Calculated properties

Formula; Case; Theory; Remark; Top optical phonon [cm⁻¹]
hafnium zirconium selenide HfZrSe4; 2D sheet; PBE; without LO-TO splitting; 245